First-principles data

TiFeSb (111) surface (F-43m), outermost layer Ti, subsurface Fe by r²SCAN => workfunction 3.28 eV
Co5Al4Si (001) surface (P4/mmm), outermost layer Al, subsurface Co, Al, Co, Al and Co by r²SCAN => workfunction 3.69 eV
Ni2CuAl (100) surface (P4/mmm), outermost layer NiAl, subsurface NiCu by r²SCAN => workfunction 4.59 eV
LiPrGe2 (102) surface (Pnma), outermost layer Pr, subsurface Pr and Li by r²SCAN => workfunction 2.48 eV